Computed values

compound, space group, method, ΔH_f [eV per atom]
Ba₂ZrNbO₆, P4/mmm, MACE-MPA-0 (machine-learned potential), -3.13